Mg2ZnO3 (No. 139), v(O)[0] defect (next to 5 Mg and 1 Zn), (001)-oriented, in-plane biaxial strain of +0.75%, supercell size 30 atoms; mBJ; theoretical widest gap near the Fermi level 3.629 eV; theoretical gap between filled and empty levels 3.629 eV
MnSbSe2I (No. 12); mBJ; theoretical widest gap near the Fermi level 1.041 eV; theoretical gap between filled and empty levels 1.041 eV